First-principles data

Compound  Case  Theory  Remark  Result
a Si vacancy near the interface of Si3N4 on Si(001)  3.8 Å into the Si from interface 1, at a site bonded to 4 Si, Fermi level at the VBM of Si, against Si  r2SCAN meta-GGA  one site in one model; includes a wider rearrangement of the stack; not checked against measurements  formation energy, charge state +2 3.12 eV
SiCl3* on Si-terminated NiSi2(111) precovered with 13.0 Si*/nm²  lateral cell area: 1.15 nm²  r2SCAN+rVV10//rev-vdW-DF2  the same calculation in rev-vdW-DF2 missed its lab check on clean surfaces; the surface itself rearranges  formation energy relative to HCl(g), SiH4(g) and H2(g) -3.54 eV; ΔE_ads relative to the clean surface (positive = weaker adsorption) -0.04 eV
OH adsorbed on Mo(321) precovered with 1.2 C6H6 per nm²  1.67 nm² cell  RPBE//rev-vdW-DF2  the same calculation in rev-vdW-DF2 missed its lab check on clean surfaces  formation energy w.r.t. H2O(g) + H2(g) -1.30 eV
Ga on Al's site near the interface of amorphous Al2O3 on amorphous InGa3Zn2O8  0.3 Å into the amorphous Al2O3 from interface 2, at a site bonded to 4 O, Fermi level at the VBM of amorphous InGa3Zn2O8, against α-Ga and fcc Al  r2SCAN meta-GGA  one site in one model; not checked against measurements  formation energy, charge state +2 2.71 eV; formation energy, charge state +1 2.87 eV; formation energy, charge state 0 2.94 eV
CH2 adsorbed on PF3-precovered Rh(111) with 3.0 PF3 per nm²  lateral cell area: 1.01 nm²  RPBE//rev-vdW-DF2  the same calculation in rev-vdW-DF2 missed its lab check on clean surfaces  formation energy w.r.t. CH4(g) + H2(g) 1.28 eV; ΔE_ads relative to the clean surface (positive = weaker adsorption) 0.09 eV
CH3O adsorbed on CH2CHCH2-precovered Ir(211) with 1.8 CH2CHCH2 per nm²  lateral cell area: 1.09 nm²  RPBE//rev-vdW-DF2  the same calculation in rev-vdW-DF2 missed its lab check on clean surfaces  formation energy relative to CH4(g), H2O(g) and H2(g) 1.19 eV; ΔE_ads relative to the clean surface (positive = weaker adsorption) 0.21 eV
O interstitial near the interfaces of a HfO2/SiO2/Si(001) gate stack  1.6 Å into the amorphous HfO2 from interface 2, the first interface of SiO2 with HfO2, bonded to 4 Hf at charge -2, Fermi level at the VBM of Si, against O2 molecules  HSE06 hybrid DFT  one site in one model; not checked against measurements  formation energy, charge state -2 -2.27 eV
silicon vacancy (V_Si) in the vicinity of the Si(001)-Al2O3 interface  4.6 Å into the Si from interface 2, the lower (001) face of Si against Al2O3, at a site bonded to 4 Si, Fermi level at the VBM of Si, against Si  HSE06 hybrid DFT  one site in one model; not checked against measurements  formation energy, charge state +2 3.98 eV; formation energy, charge state +1 3.69 eV; formation energy, charge state 0 3.68 eV